Calculated properties

Compound	System	Method	Forming H–I bond length [Å]	H–I Mayer bond order (forming bond)
transition state for the protolysis reaction TiI₄ + CH₃C(O)OH → Ti(CH₃C(O)O)I3 + HI in the gas phase	singlet path	ωB97X-D3(BJ)	1.67	0.83